Computed values

[DFT-PBE] monoclinic W3S4Se2 [Cm, monoclinic], two-dimensional structure, 1 ML (remark: doubtful): ionisation energy = 5.72 eV
[DFT-PBE] rhombohedral MgZnO2 (magnesium zinc oxide) [R-3m, rhombohedral], (10-10)-oriented surface, 4.4 Å thick film: ionisation energy = 4.17 eV